r2SCAN-L predicts that SrLiSeF [P4/nmm, tetragonal] has a volume of 19 Å³/atom.

DFT-HSE06 gives Ga4Al3InAs6Sb2 [Cm, monoclinic] ([100] axis strained uniaxially by +1.2%) a volume of 25 Å³/atom.

CAM-B3LYP predicts that Cs2TlAs [Amm2, orthorhombic] has a volume of 46 Å³/atom.

DFT-PBEsol predicts that AsTe [Fm-3m, cubic] has a volume of 25 Å³/atom.